Simulation summary

Ta4MoVC6 (C2/m), (100) surface, 9.3 Å film
functional: DFT (LDA)
remark: doubtful: it includes the strain energy of another functional's geometry
surface energy σ: 3.9 J/m2

trigonal Ru₂Co (0001) (#164), 18.9 Å thick layer
functional: MACE-MPA-0 (machine-learned potential)
surface energy σ: 2.5 J/m2

rhombohedral MgTiN₂ (10-10) (#166), 6.1 Å thick layer
functional: DFT-PBEsol
surface energy σ: 3.7 J/m2

hexagonal ZrZn₃ (0001) (#194), 10.8 Å thick layer
functional: DFT-r2SCAN
surface energy σ: 1.6 J/m2

hexagonal holmium oxide (0001), 11.5 Å thick layer
functional: MACE-MPA-0+D3(BJ) (machine-learned potential)
remark: not the ground state
surface energy σ: 1.2 J/m2

hexagonal BaMn₃As₃ (0001) (#176), 4.1 Å thick layer
functional: DFT-r2SCAN
remark: doubtful
surface energy σ: 0.6 J/m2

Tl2Cu2ZrS4 (C2/m), (010) surface, 3.7 Å film
functional: DFT-HSE06
surface energy σ: 0.3 J/m2

hexagonal MgNi₂In (10-10) (#194), 3.7 Å thick layer
functional: DFT (LDA)
surface energy σ: 2.2 J/m2

BaPdP (P-6m2), (11-20) surface, 4.2 Å film
functional: DFT-HSE06
remark: doubtful: it includes the strain energy of another functional's geometry
surface energy σ: 0.8 J/m2

orthorhombic Cs₂PdAuO₄ (010) (#38), 7.8 Å thick layer
functional: SevenNet-l3i5 (machine-learned potential)
surface energy σ: 0.2 J/m2

monoclinic SrRuPb₂O₆ (001) (#14), 16.6 Å thick layer
functional: DFT-r2SCAN
remark: doubtful: it includes the strain energy of another functional's geometry
surface energy σ: 0.7 J/m2

hexagonal Nb₄C₂SiGe (11-20) (#187), 8.0 Å thick layer
functional: HISS
remark: doubtful: it includes the strain energy of another functional's geometry
surface energy σ: 2.7 J/m2